Computed values

r2SCAN+rVV10 gives the etch step (*O)2SiF2 + CH3F(g) → (*O)SiF3 + *OCH3 (CH3F breaking the Si-O back bond) on F/SiO2(0001) (α-quartz, F coverage 9.7 nm⁻²) (1.44 nm² cell) (remark: charges from the smooth valence density) a net Bader charge on the atoms originating from the gas at the transition state of -0.10 e and an overall Bader (AIM) charge on the atoms of gas-phase origin with the products adsorbed on the surface of -0.22 e.